Calculated properties

According to r²SCAN, a Ga atom (bonded to 4 O; 3.81 Å from the defect) at interstitial H (charge -1; as H on metal; nearest metals Ga at 1.6 Å, In at 2.9 Å, Zn at 2.9 Å, In at 3.1 Å and Zn at 3.1 Å) in amorphous InGaZnO4 of low density (4.75 g/cm³) (remark: not checked against measurements; a learned potential made the glass; the structure isn't a minimum in HSE06; usually not the lowest form at this charge; includes a lasting rearrangement of the glass; without the cell's charged background, about 0.2 eV higher per unit of positive charge; with the core hole its sign may differ) has an initial-state ΔBE(Ga 1s) vs. the Ga mean in the defect-free film of -0.22 eV and a Ga 1s binding energy shift in the initial-state approximation, relative to the same atom without the defect of -0.22 eV.